formula & symmetry & system & functional & D(E) averaged from about 0.2 eV below to about 0.2 eV above E$_{F}$ [states/eV per atom] \\
\hline
PdSi & Pmmn & (001)-oriented surface, film 20.0 angstroms in thickness & LDA+SOC & 0.202 \\